DFT-r2SCAN run on amorphous phase of InGaZnO₄ (3 K/ps quench), O atom (bonded to 1 In, 1 Ga and 1 Zn; 3.46 Å from the defect) at interstitial H (charge +1; as a hydroxyl; nearest metals Zn at 2.3 Å, In at 2.7 Å, In at 2.7 Å, In at 2.8 Å and Zn at 3.0 Å) (remark: such values missed their lab check; a learned potential made the glass) finished: ¹⁷O QCC (C_Q) = 4.41 MHz, asymmetry parameter η of the electric field gradient tensor = 0.48